Calculated properties

Al solute atom at the [001] symmetric tilt Σ5 (210) grain boundary in face-centred cubic Rh, 1 solute atom per 0.81 nm²; RPBE (remark: only its sign in r2SCAN was checked against measurements); Rice-Wang change in work of separation per solute atom, solute at its most stable site on either fracture surface (negative if embrittling) 0.02 eV
Cl at the Σ9 (111)/(-1-15)[1-10] asymmetric tilt grain boundary in fcc Cu, one solute atom per 1.00 nm²; DFT-r2SCAN (remark: only its sign was checked against measurements); Rice-Wang change in work of separation per solute atom, solute at its most stable site on either fracture surface (negative if embrittling) -3.34 eV; W_sep(segregated) − W_sep(clean), solute at the lowest-energy site on either fracture surface -0.54 J/m2
H at the coincidence interface of Cu(111) with Ta-terminated trigonal Ta2N(0001), one solute atom per 0.72 nm², matched at 13:9 surface cells, rotated by 13.9°, Ta2N strained by -1.2% and -1.2%; DFT-PBEsol (remark: the same calculation in r2SCAN missed its lab check; an idealized interface, with no sites tried inside the Ta2N; the conductor would break within itself first); effect of solute on work of separation, per solute atom, Rice-Wang (positive = cohesion-enhancing, negative = embrittling), Ta2N-side fracture surface carrying the solute -1.09 eV
Mn at the coincidence-site interface formed by Ru(0001) and 3C-SiC(111) with Si termination, 0.76 nm² of interface per solute atom, surface cell ratio 4:3, relative rotation 30°, residual SiC strain 1.4% / 1.4%; DFT-PBEsol (remark: the same calculation in r2SCAN missed its lab check; an idealized interface, with no sites tried inside the SiC); Rice-Wang change in work of separation per solute atom, solute on the Ru fracture surface (negative if embrittling) -0.01 eV